Relaxed structures from a DFT study of interstitial Ta in Al2O3 (R-3c)

They can include metastable forms and reference structures, such as a clean host or a free molecule. Learned potentials proposed many of the starting structures, and made any amorphous part.

A periodic cell (Al76O114Ta, charge -2, net moment 1 μB), relaxed in HSE06:
191
Lattice="4.7596 10.9917 -4.3321 7.1393 -9.6178 -4.3321 -11.8989 -1.374 -4.3321" pbc="T T T"
Al 0.071 0.034 -10.964
Al -2.376 -3.831 -10.651
O -1.807 -2.096 -10.664
Al -0.012 -2.719 -10.6
Al -2.347 1.377 -10.589
Al 2.425 1.405 -10.6
O 4.055 1.287 -9.755
O -3.096 -5.391 -9.704
O 1.668 -2.856 -9.719
O 4.022 -1.251 -9.749
O -3.284 0.005 -9.728
O 6.184 0.02 -9.747
O 1.585 0.098 -9.715
O -0.702 1.325 -9.729
O -3.085 2.851 -9.743
O 1.658 2.877 -9.75
O -0.928 4.135 -9.74
O -3.115 5.38 -9.746
O -0.9 -4.11 -9.594
O -0.389 -1.104 -9.51
O -3.436 -2.977 -9.433
Al -2.25 -1.401 -9.039
Al -4.77 -5.503 -8.903
Al 0.011 -5.505 -8.888
Al 2.371 -1.352 -8.898
Al 7.102 -1.344 -8.928
Al -4.724 2.711 -8.897
Al 0.003 2.776 -8.903
Al 4.779 2.754 -8.909
Al -2.395 6.874 -8.905
Al -4.77 -8.256 -8.426
Al 2.372 -4.114 -8.416
Al -4.735 -0.031 -8.406
Al 4.741 0.017 -8.421
Al -2.388 4.117 -8.428
Al 2.383 4.106 -8.442
Al -4.777 8.248 -8.416
Al 0.053 0.061 -8.301
Al -2.426 -4.144 -8.246
Al 9.582 -0.172 -7.915
O 0.86 6.775 -7.751
O -3.816 -9.601 -7.577
O -6.411 -8.348 -7.583
O -1.642 -8.344 -7.586
O -4.048 -6.775 -7.584
O 0.724 -6.766 -7.578
O -6.238 -5.51 -7.582
O 3.289 -5.507 -7.577
O 5.442 -4.261 -7.583
O 0.744 -4.243 -7.555
O -6.421 -2.644 -7.582
O -1.642 -2.619 -7.579
O 3.104 -2.641 -7.571
O 7.653 -2.639 -7.622
O 5.592 -1.359 -7.564
O -6.412 -0.114 -7.569
O -1.637 -0.082 -7.552
O 3.12 -0.098 -7.559
O -4.018 1.479 -7.582
O 5.476 1.501 -7.576
O -6.182 2.723 -7.583
O 3.302 2.745 -7.594
O 8.072 2.738 -7.574
O -1.45 2.758 -7.577
O -4.003 3.992 -7.559
O 0.722 4.013 -7.593
O 5.513 3.998 -7.607
O -1.681 5.601 -7.596
O 3.117 5.595 -7.649
O -3.828 6.884 -7.573
O -1.65 8.138 -7.579
O -4.015 9.741 -7.598
O -1.46 -5.517 -7.536
O -4.071 -4.291 -7.484
O -3.854 -1.345 -7.521
O 0.982 -1.344 -7.494
O 7.739 -0.089 -7.519
O 0.756 1.528 -7.547
O 10.293 1.523 -7.542
O -6.302 5.572 -7.517
O -6.411 8.169 -7.546
Al -0.061 5.477 -6.757
Al 4.782 5.457 -6.754
Al -7.15 -6.88 -6.745
Al -2.399 -6.884 -6.743
Al 2.381 -6.884 -6.738
Al 4.728 -2.767 -6.739
Al -4.778 -2.732 -6.745
Al 0.022 -2.736 -6.741
Al -7.143 1.373 -6.748
Al -2.377 1.384 -6.735
Al 2.404 1.381 -6.722
Al 7.123 1.396 -6.712
Al -4.726 5.493 -6.709
Al -2.377 9.625 -6.74
Al 2.271 6.87 -6.625
Al 2.392 -9.627 -6.27
Al 0.017 -5.515 -6.256
Al 4.746 -5.513 -6.25
Al -2.391 -1.339 -6.303
Al -4.761 2.744 -6.256
Al 4.775 2.728 -6.269
Al -9.512 2.789 -6.29
Al 0.004 2.751 -6.251
Al -2.401 6.885 -6.259
Al -4.795 -5.497 -6.247
Al -7.148 -1.37 -6.25
Al 2.385 -1.372 -6.235
Al 7.029 -1.369 -6.238
Al 7.13 6.866 -6.24
O 1.384 8.267 -5.76
O 4.009 -9.724 -5.454
O -3.109 -5.631 -5.453
O -0.718 -4.017 -5.456
O -3.314 -2.74 -5.46
O 4.057 4.19 -5.485
O 1.403 5.42 -5.469
O 4.275 6.683 -5.496
O 1.66 -8.137 -5.425
O 6.42 -8.12 -5.42
O -0.913 -6.878 -5.415
O 3.846 -6.892 -5.412
O 1.658 -5.625 -5.417
O 6.404 -5.603 -5.422
O -5.526 -3.999 -5.425
O 4.002 -4.03 -5.415
O 1.461 -2.763 -5.408
O 6.148 -2.785 -5.413
O -8.062 -2.743 -5.413
O -10.234 -1.468 -5.43
O -5.507 -1.483 -5.413
O -0.73 -1.49 -5.436
O 4.011 -1.492 -5.388
O -7.868 0.118 -5.411
O -3.108 0.131 -5.421
O 1.655 0.126 -5.406
O 6.368 0.128 -5.381
O -10.436 1.391 -5.424
O -5.683 1.37 -5.417
O -0.913 1.385 -5.423
O 3.839 1.369 -5.413
O -7.863 2.64 -5.418
O -3.112 2.632 -5.414
O 1.655 2.628 -5.416
O 6.423 2.623 -5.414
O -5.474 4.213 -5.38
O -0.768 4.212 -5.42
O 6.305 5.436 -5.422
O -3.304 5.493 -5.41
O -0.776 6.73 -5.449
O 6.423 8.374 -5.409
Al -2.381 -4.119 -4.739
Al 4.768 -8.327 -4.58
Al 2.371 -4.139 -4.563
Al -9.524 0.009 -4.581
Al -4.752 0.001 -4.576
Al -0.016 -0.007 -4.587
Al 4.747 0.001 -4.551
Al -2.412 4.106 -4.564
Al 2.438 4.065 -4.603
Al 4.686 8.329 -4.643
Ta 2.485 7.026 -4.305
Al 2.411 -6.888 -4.101
Al 4.741 -2.76 -4.089
Al -4.774 -2.729 -4.108
Al 0.009 -2.741 -4.1
Al -7.135 1.37 -4.103
Al -2.382 1.366 -4.093
Al 2.373 1.35 -4.085
Al -0.07 5.459 -4.106
Al 4.88 5.529 -4.079
O 3.113 -5.396 -3.256
O 0.935 -4.138 -3.275
O -1.674 -2.868 -3.348
O 0.778 -1.25 -3.32
O -4.039 -1.233 -3.303
O -6.223 0.007 -3.254
O -1.456 0.016 -3.295
O -4.04 1.278 -3.27
O 0.727 1.279 -3.255
O 0.918 4.13 -3.255
O 3.21 5.201 -3.344
O 3.108 -2.873 -3.237
O 3.305 -0.009 -3.243
O 3.107 2.796 -3.248
O -1.655 2.856 -3.249
Al 2.377 -1.383 -2.401
Al 0.004 2.766 -2.403
Al -2.373 -1.355 -2.309
Al 0.025 0.042 -1.977
O -0.817 -1.334 -1.301
